DFT results

We ran RPBE//r2SCAN+rVV10 on the reaction H2(g) + Cl* → H* + HCl(g) (exchange with a surface group; the two bonds swap partners) at a surface Si atom on Cl/Si(111) (A = 1.15 nm² per surface cell) (remark: not checked against measurements; a higher saddle may lie on the way) and found that its E_a from the adsorbed state is 2.41 eV, its ΔE‡ measured from the infinitely separated reactants is 2.41 eV and its reverse activation barrier measured from the adsorbed final state is 1.97 eV. We ran optB88-vdW//r2SCAN+rVV10 on the reaction Mo(C6H6)2 → Mo(C6H6)* + C6H6 on methylated amorphous SiO₂ as a model for SiOCH, with 2.8 Si–CH₃ nm⁻² and 1.4 OH nm⁻² (A = 1.45 nm² per cell) (remark: r2SCAN+rVV10 missed its lab check on barriers; a lower path may exist; from a constrained structure, not a true saddle; one patch of a glass that a learned potential made; the slab may have a lower form) and found that its activation barrier relative to the adsorbed state is 1.37 eV.